* reaction ScCpCl* → ScCl* + (Cp)* on Al/Sc-terminated Al3Sc(111): rev-vdW-DF2 (remark: DFT didn't follow the whole path) Sc-C distance in the transition state (breaking bond) 4.20 Å, magnitude of the transition state's imaginary frequency (rigid slab) 67 cm-1, net Bader charge on the adsorbate in the transition state -0.21 e, zero-point correction to the forward barrier -0.03 eV